Within PBEsol ΔSCF on r²SCAN geometries, the oxygen-chlorine pair (O_{Se}–Cl_{Se}) in 2H-tungsten(IV) selenide (2H polytype, at the measured lattice, charge +1, atom: Cl with 3 W at 2.49 Å and 1 O at 2.72 Å, part of the defect) (remark: such values missed their lab check, which had only other elements) is found to have a Cl 2p core-level binding energy shift relative to substitutional Cl on the Se site in charge state +1 of -0.16 eV.